## Ni1 Pt2 [I4/mmm], (001) slab, 11.0 Å thin film
HSE06 hybrid DFT results
work function: 5.59 eV

## Co1 Rh1 Ti4 [P4/mmm], (110) slab, 8.5 Å thin film
DFT (PBEsol) results
surface energy γ: 2.26 J/m2